r²SCAN gives TcO(SO4)·H2O [#9] a largest atomic magnetic moment of 1.29 Bohr magnetons, a net magnetization of 0.00 T and an energy gain of the FM state over the most stable alternative spin configuration of -251 meV per magnetic atom. r2SCAN+U+rVV10 gives NiCo(OH)6 [P1] a largest atomic magnetic moment of 1.65 Bohr magnetons, a net magnetization of 0.00 T and an energy gain of the FM state over the most stable alternative spin configuration of -14 meV per magnetic atom. r²SCAN predicts that Mn3FeBeB3 [#6] has a largest atomic magnetic moment of 2.31 Bohr magnetons, a net magnetization of 1.42 T, a magnitude of the spin polarization at the Fermi level of 29 % and an energy gain of the FM state over the most stable alternative spin configuration of 84 meV per magnetic atom. r²SCAN gives NaCoS2 [#15] (remark: the magnetic order is undecided) a largest atomic magnetic moment of 2.07 Bohr magnetons, a net magnetization of 0.00 T and an energy gain of the FM state over the most stable alternative spin configuration of -111 meV per magnetic atom. r2SCAN+rVV10 predicts that UO2Cl [P21/m] has a largest atomic magnetic moment of 0.87 Bohr magnetons, a net magnetization of 0.00 T and an energy gain of the FM state over the most stable alternative spin configuration of -6.7 meV per magnetic atom. r²SCAN gives Cs9Ni8O17 [#2] (remark: the magnetic order is undecided) a largest atomic magnetic moment of 0.97 Bohr magnetons, a net magnetization of 0.08 T and an energy gain of the FM state over the most stable alternative spin configuration of 0.0 meV per magnetic atom. r2SCAN+U predicts that Tl2CuMoF6 [#225] (remark: the magnetic order is undecided) has a largest atomic magnetic moment of 1.76 Bohr magnetons, a net magnetization of 0.00 T and an energy gain of the FM state over the most stable alternative spin configuration of -1 meV per magnetic atom. r2SCAN+U predicts that Cs3NiO2(O2)2 [#2] (remark: the magnetic order is undecided) has a largest atomic magnetic moment of 0.78 Bohr magnetons, a net magnetization of 0.05 T and an energy gain of the FM state over the most stable alternative spin configuration of -1 meV per magnetic atom. r2SCAN+U predicts that Ni3Fe3O8 [#44] has a largest atomic magnetic moment of 3.94 Bohr magnetons, a net magnetization of 0.49 T and an energy gain of the FM state over the most stable alternative spin configuration of -159 meV per magnetic atom. r²SCAN gives ZrNbSi [#189] a largest atomic magnetic moment of 0.11 Bohr magnetons, a net magnetization of 0.04 T and a magnitude of the spin polarization at the Fermi level of 17 %. r²SCAN predicts that TiFe2Zn [Fm-3m] has a largest atomic magnetic moment of 2.75 Bohr magnetons, a net magnetization of 0.84 T and a magnitude of the spin polarization at the Fermi level of 30 %. r²SCAN predicts that PtCrO4 [#10] has a largest atomic magnetic moment of 1.94 Bohr magnetons, a net magnetization of 0.38 T, a magnitude of the spin polarization at the Fermi level of 100 % and an energy gain of the FM state over the most stable alternative spin configuration of 14 meV per magnetic atom. r²SCAN predicts that Fe3PdC [#221] has a largest atomic magnetic moment of 2.69 Bohr magnetons, a net magnetization of 1.76 T, a magnitude of the spin polarization at the Fermi level of 63 % and an energy gain of the FM state over the most stable alternative spin configuration of 30 meV per magnetic atom. r²SCAN predicts that Mn3Ni12Rh8B6 [#225] (remark: the magnetic order is undecided) has a largest atomic magnetic moment of 3.70 Bohr magnetons, a net magnetization of 0.61 T and a magnitude of the spin polarization at the Fermi level of 4 %. r²SCAN predicts that Na10Mn13P12 [#25] (remark: the magnetic order is undecided) has a largest atomic magnetic moment of 4.18 Bohr magnetons, a net magnetization of 0.09 T and an energy gain of the FM state over the most stable alternative spin configuration of -498 meV per magnetic atom. r2SCAN+rVV10 predicts that CuMnOF2 [P1] has a largest atomic magnetic moment of 3.95 Bohr magnetons, a net magnetization of 0.75 T and an energy gain of the FM state over the most stable alternative spin configuration of 8 meV per magnetic atom. r²SCAN predicts that TiV2Co3B3 [#38] has a largest atomic magnetic moment of 1.09 Bohr magnetons, a net magnetization of 0.54 T, a magnitude of the spin polarization at the Fermi level of 58 % and an energy gain of the FM state over the most stable alternative spin configuration of 47 meV per magnetic atom. r²SCAN predicts that FePt2Cu [#65] has a largest atomic magnetic moment of 3.41 Bohr magnetons, a net magnetization of 0.00 T, a magnitude of the spin polarization at the Fermi level of 0.0 % and an energy gain of the FM state over the most stable alternative spin configuration of -95.6 meV per magnetic atom. r²SCAN gives RbFe2N2 [#139] a largest atomic magnetic moment of 2.44 Bohr magnetons, a net magnetization of 0.00 T, a magnitude of the spin polarization at the Fermi level of 0.0 % and an energy gain of the FM state over the most stable alternative spin configuration of -291.8 meV per magnetic atom. r²SCAN gives CsMn2Be2As3 [#99] a largest atomic magnetic moment of 3.85 Bohr magnetons, a net magnetization of 0.00 T and an energy gain of the FM state over the most stable alternative spin configuration of -441 meV per magnetic atom. r²SCAN predicts that Co4Zn [#92] has a largest atomic magnetic moment of 1.91 Bohr magnetons, a net magnetization of 1.41 T, a magnitude of the spin polarization at the Fermi level of 52 % and an energy gain of the FM state over the most stable alternative spin configuration of 183 meV per magnetic atom. r2SCAN+U gives CsMn4O8 [#12] (remark: the magnetic order is undecided) a largest atomic magnetic moment of 3.31 Bohr magnetons and a net magnetization of 0.28 T. r²SCAN gives UIrSi [#63] a largest atomic magnetic moment of 2.02 Bohr magnetons, a net magnetization of 0.00 T, a magnitude of the spin polarization at the Fermi level of 0.0 % and an energy gain of the FM state over the most stable alternative spin configuration of -58 meV per magnetic atom. r2SCAN+U predicts that NaFeCl4 [#19] has a largest atomic magnetic moment of 3.91 Bohr magnetons, a net magnetization of 0.00 T and an energy gain of the FM state over the most stable alternative spin configuration of -3 meV per magnetic atom.